Task: estimate the GGA-PBE result for Fe3Ni3B2 (P21).
Answer: length of lattice vector a 4.406 Å, b-axis lattice constant 5.284 Å, cell length c 6.619 Å and conventional unit cell angle β 90.10 deg

Task: estimate the r²SCAN result for Pb3TiZr2O9 (Cmmm) (pressure: 12 GPa).
Answer: length of lattice vector a 5.678 Å, b-axis lattice constant 17.12 Å, cell length c 3.990 Å, density 8.531 g/cc, nearest-neighbor distance averaged over all atoms 2.088 Å and shortest O nearest-neighbour distance 1.913 Å

Q: What does r²SCAN+D3(BJ) give for In2Al2N3Sb (P3m1)?
A: The length of lattice vector a is 3.211 Å, the cell length c is 14.66 Å, the density is 5.675 g/cc, the nearest-neighbor distance averaged over all atoms is 2.073 Å, the shortest Al nearest-neighbour distance is 1.872 Å and the maximum first-shell bond length around aluminum is 1.933 Å.

Q: What does PBE+U give for TlMnVF7 (Cmcm)?
A: The length of lattice vector a is 6.567 Å, the b-axis lattice constant is 10.85 Å and the cell length c is 8.146 Å.

Q: What does GGA-PBE give for α-MnTe (P63/mmc) (under uniaxial strain of -4.5% in the [0001] direction)?
A: The length of lattice vector a is 4.157 Å, the cell length c is 6.156 Å, the density is 6.580 g/cc, the nearest-neighbor distance averaged over all atoms is 2.851 Å, the shortest Mn nearest-neighbour distance is 2.851 Å and the maximum first-shell bond length around manganese is 3.078 Å.
Measurements on unstrained MnTe (hexagonal, P63/mmc) find a density of 6 g/cm³ (298 K). Measurements on unstrained MnTe (α, NiAs type, P63/mmc) find a = 4.143 Å (293 K).

Task: estimate the GGA-PBE result for GaSc3O6 (R-3) (at 3 GPa).
Answer: length of lattice vector a 5.281 Å, cell length c 14.62 Å, density 4.240 g/cc, nearest-neighbor distance averaged over all atoms 2.038 Å, shortest Ga nearest-neighbour distance 2.026 Å and maximum first-shell bond length around gallium 2.026 Å

Q: What does r²SCAN give for ZrTaTi6Si8 (Pmm2) (pressure: 12 GPa)?
A: The length of lattice vector a is 3.589 Å, the b-axis lattice constant is 7.528 Å, the cell length c is 8.252 Å, the density is 5.839 g/cc, the nearest-neighbor distance averaged over all atoms is 2.591 Å and the shortest Ti nearest-neighbour distance is 2.550 Å.

Task: estimate the GGA-PBE result for Au3AgSn4 (R3).
Answer: length of lattice vector a 8.754 Å, cell length c 8.282 Å, density 10.64 g/cc, nearest-neighbor distance averaged over all atoms 2.894 Å, shortest Ag nearest-neighbour distance 2.986 Å and maximum first-shell bond length around silver 3.175 Å

Q: What does GGA-PBE give for LaPbAlNbO6 (F-43m) (pressure: 10 GPa)?
A: The length of lattice vector a is 7.768 Å, the density is 7.964 g/cc, the nearest-neighbor distance averaged over all atoms is 2.065 Å, the shortest La nearest-neighbour distance is 2.747 Å, the maximum first-shell bond length around lanthanum is 2.747 Å and the ΔV/V0 is -4.933 %.

Q: What does GGA-PBE give for Mg3Cd2Zn3O8 (P3m1)?
A: The length of lattice vector a is 3.356 Å, the cell length c is 21.86 Å, the density is 4.844 g/cc, the nearest-neighbor distance averaged over all atoms is 2.013 Å, the shortest O nearest-neighbour distance is 1.980 Å and the maximum first-shell bond length around oxygen is 2.235 Å.

Task: estimate the GGA-PBEsol result for Li4Na2HgPb (P4/mmm) (biaxial ε∥ = +0.8%, (001) plane).
Answer: length of lattice vector a 5.011 Å, cell length c 6.650 Å, density 4.789 g/cc, nearest-neighbor distance averaged over all atoms 2.997 Å, shortest Pb nearest-neighbour distance 2.987 Å and maximum first-shell bond length around lead 3.543 Å

Q: What does r²SCAN give for Ta2W2TiC5 (I4/mmm)?
A: The length of lattice vector a is 3.115 Å, the cell length c is 21.94 Å, the density is 13.06 g/cc and the nearest-neighbor distance averaged over all atoms is 2.153 Å.

Q: What does rev-vdW-DF2 give for a two-dimensional (2D) nanosheet of GeSc2Te4?
A: The length of lattice vector a is 4.074 Å, the nearest-neighbor distance averaged over all atoms is 2.842 Å, the thickness d from the bottommost to the topmost atom is 10.99 Å, the shortest Te nearest-neighbour distance is 2.778 Å and the maximum first-shell bond length around tellurium is 3.029 Å.

Task: estimate the GGA-PBE result for HgPtAs (P4/nmm) (pressure: 1.5 GPa).
Answer: length of lattice vector a 3.891 Å, cell length c 7.595 Å, density 13.59 g/cc and nearest-neighbor distance averaged over all atoms 2.552 Å

Task: estimate the GGA-PBE result for Li4Sr (P63/mmc) (under uniaxial strain of +1.2% in the [0001] direction).
Answer: length of lattice vector a 10.53 Å, cell length c 8.614 Å, density 1.389 g/cc, nearest-neighbor distance averaged over all atoms 3.067 Å, shortest Sr nearest-neighbour distance 3.667 Å and maximum first-shell bond length around strontium 4.436 Å

Task: estimate the GGA-PBE result for Mg17NiZn11 (Cm).
Answer: length of lattice vector a 10.21 Å, b-axis lattice constant 14.47 Å, cell length c 8.832 Å and conventional unit cell angle β 125.0 deg

Task: estimate the GGA-PBEsol result for Co4Cu (Cm).
Answer: length of lattice vector a 9.080 Å, b-axis lattice constant 2.470 Å, cell length c 9.403 Å, density 9.435 g/cc, nearest-neighbor distance averaged over all atoms 2.431 Å and conventional unit cell angle β 92.83 deg

Task: estimate the GGA-PBEsol result for PdAu7 (Cmmm) (under uniaxial strain of -2% in the [100] direction).
Answer: length of lattice vector a 5.665 Å, b-axis lattice constant 16.35 Å, cell length c 2.915 Å, density 18.27 g/cc, nearest-neighbor distance averaged over all atoms 2.814 Å and shortest Au nearest-neighbour distance 2.796 Å

Q: What does GGA-PBEsol give for Zr2TiN3 (P21/m) (biaxial ε∥ = +1%, (010) plane)?
A: The length of lattice vector a is 5.502 Å, the b-axis lattice constant is 3.130 Å, the cell length c is 7.776 Å, the density is 6.755 g/cc, the nearest-neighbor distance averaged over all atoms is 2.199 Å and the shortest Ti nearest-neighbour distance is 2.152 Å.

Task: estimate the r²SCAN result for GaAl7P8 (Pm) (-1% uniaxial strain along [010]).
Answer: length of lattice vector a 6.361 Å, b-axis lattice constant 7.654 Å, cell length c 6.712 Å, density 2.573 g/cc, nearest-neighbor distance averaged over all atoms 2.361 Å and shortest Ga nearest-neighbour distance 2.362 Å

Task: estimate the GGA-PBE result for TiNb (R-3m).
Answer: length of lattice vector a 2.945 Å, cell length c 14.37 Å, density 6.499 g/cc and nearest-neighbor distance averaged over all atoms 2.937 Å

Q: What does GGA-PBE give for Mn6NiGe4 (R-3m)?
A: The length of lattice vector a is 5.163 Å and the cell length c is 19.24 Å.

Task: estimate the GGA-PBE result for Ga3AlAs2Bi2 (Pm).
Answer: length of lattice vector a 7.452 Å, b-axis lattice constant 4.301 Å, cell length c 7.506 Å, density 5.881 g/cc, nearest-neighbor distance averaged over all atoms 2.574 Å and conventional unit cell angle β 109.3 deg

Task: estimate the LDA result for Na3TaSb2O9 (P-3m1).
Answer: length of lattice vector a 5.499 Å, cell length c 6.734 Å, density 6.003 g/cc and nearest-neighbor distance averaged over all atoms 2.102 Å

Task: estimate the r²SCAN result for GeSi2C2Sn (Imm2) (biaxial ε∥ = +0.75%, (010) plane).
Answer: length of lattice vector a 3.137 Å, b-axis lattice constant 11.41 Å, cell length c 5.011 Å, density 5.029 g/cc, nearest-neighbor distance averaged over all atoms 2.050 Å and shortest Sn nearest-neighbour distance 2.398 Å

Q: What does r²SCAN give for Ge3SiO8 (P2) (biaxial ε∥ = -0.5%, (001) plane)?
A: The length of lattice vector a is 4.232 Å, the b-axis lattice constant is 5.236 Å, the cell length c is 4.721 Å, the density is 5.936 g/cc, the nearest-neighbor distance averaged over all atoms is 1.817 Å and the shortest Ge nearest-neighbour distance is 1.846 Å.

Task: estimate the GGA-PBEsol result for tetragonal perovskite BaTiO3.
Answer: length of lattice vector a 3.957 Å, cell length c 4.049 Å, density 6.109 g/cc, nearest-neighbor distance averaged over all atoms 2.084 Å and shortest Ti nearest-neighbor distance 1.838 Å
Measurements on it find a = 3.992, c = 4.036 Å (tetragonal perovskite, 298 K) and a density of 6.02 g/cm³ (perovskite).

Q: What does GGA-PBE give for Cd3In2GeO8 (Cm)?
A: The length of lattice vector a is 18.32 Å, the b-axis lattice constant is 3.401 Å, the cell length c is 6.374 Å, the density is 6.460 g/cc, the nearest-neighbor distance averaged over all atoms is 2.062 Å and the conventional unit cell angle β is 96.53 deg.

Q: What does PBE+U give for Sr2Mn7F18 (P-1)?
A: The length of lattice vector a is 7.121 Å, the b-axis lattice constant is 7.629 Å and the cell length c is 7.861 Å.

Q: What does PBE+D3(BJ) give for tetragonal SnO (biaxial ε∥ = +1.2%, (001) plane)?
A: The length of lattice vector a is 3.884 Å, the cell length c is 4.708 Å, the density is 6.298 g/cc, the nearest-neighbor distance averaged over all atoms is 2.255 Å, the shortest O nearest-neighbour distance is 2.255 Å and the maximum first-shell bond length around oxygen is 2.255 Å.
In the lab, unstrained SnO (tetragonal PbO (B10) type, P4/nmm) shows a = 3.804, c = 4.826 Å. In the lab, unstrained SnO (tetragonal, PbO (red) type, P4/nmm) shows a density of 6.4 g/cm³ (X-ray).

Q: What does GGA-PBE give for NbMoN2 (P3m1)?
A: The length of lattice vector a is 2.901 Å, the cell length c is 11.52 Å, the density is 8.576 g/cc and the nearest-neighbor distance averaged over all atoms is 2.187 Å.

Q: What does GGA-PBE give for SnWO5 (I4mm) (pressure: 6 GPa)?
A: The length of lattice vector a is 5.314 Å, the cell length c is 8.965 Å, the density is 5.019 g/cc, the nearest-neighbor distance averaged over all atoms is 1.851 Å, the shortest Sn nearest-neighbour distance is 1.970 Å and the maximum first-shell bond length around tin is 1.983 Å.